Calculated properties

Formula & Case & Functional & Remark & Net Ir growth per cycle (400 °C) [atoms/nm²] \\
\hline
thermal ALD of Ir on Ir(211) from Ir(cod)Cp, then O3 & doses: 10 Pa for 2 s then 100 Pa for 10 s, with 5 s purges, cod: 1,5-cyclooctadiene & a mean-field microkinetic model on rev-vdW-DF2 (worse than guessing on published processes) & this model missed its lab check; every site acts as a step edge in the model; the precursor already loosens a ligand as it lands; the model has no sink for the precursor's carbon, so any that stays limits growth; crowding rests on a rough rule; saturation is unsure, as dense layers rebuild the surface; etching; that may be false, as this functional puts deposition too far uphill; the outcome rests on a by-product's vapour pressure, which is very unsure; etching may be this functional's error & -5.0 \\